At the r²SCAN with HSE06 band edges level, La3Se4 on a 3C-SiC(001) substrate (remark: this method failed its lab check) shows an n-type Schottky barrier height of -0.08 eV and a p-type Schottky barrier height of 2.30 eV.

According to r²SCAN with HSE06 band edges, VNi3 on a CdTe(110) substrate (remark: this method failed its lab check) has an n-type Schottky barrier height of -0.06 eV and a p-type Schottky barrier height of 1.30 eV.